DFT results

Crystal & Space group & Case & Theory & Result \\
\hline
triclinic Ga2Al2S2TeSe3 & No. 1 & - & r2SCAN & crystallographic density Dx 4.054 g cm⁻³; nearest-neighbor distance averaged over all atoms 2.313 Å; cell parameter a 6.656 Å; unit cell dimension b 6.791 Å; cell parameter along the c axis 6.802 Å; avg. distance from Se to its 3 NNs 2.454 Å \\
MoPt9Cu2 & P4/mmm & neutral Mo vacancy, 48-atom cell & r2SCAN & average displacement of first-nearest-neighbor atoms away from the defect site -0.016 Å; displacement d_max of the most displaced host atom 0.030 Å \\
orthorhombic Ni5Cu2Au2 & No. 71 & - & EAM (force field) & polycrystalline shear wave velocity 1.868 km/s; Debye temperature ΘD from the average sound velocity 270.1 K \\
rhombohedral Fe4Ni & No. 166 & (10-11)-oriented surface, 4.2 Å thick film & LDA & magnetic moment per atom 2.38 Bohr magnetons per atom \\